formula	space group	case	method	remark	²⁷Al CQ [MHz]	integrated spin magnetization in the atom's Voronoi volume [electrons]
wurtzite AlN	P63mc	Y on Al's site next to Zn on Al's site, charge +1, spin 1, about C1 symmetry, nucleus: Al with 4 N at 1.87 to 1.91 Å, 4.34 Å from the atom with the most spin	DD-PBE0 on HSE06 geometries	-	5.06	-0.003
alpha-Al2O3	R-3c	Ga on Al's site next to Zn on Al's site, charge 0, spin 1/2, about C1 symmetry, nucleus: Al with 6 O at 1.85 to 1.96 Å, 1.92 Å from the atom with the most spin	PBEsol on HSE06 geometries	HSE06, which gave the structure, may spread the hole too far	2.45	-0.002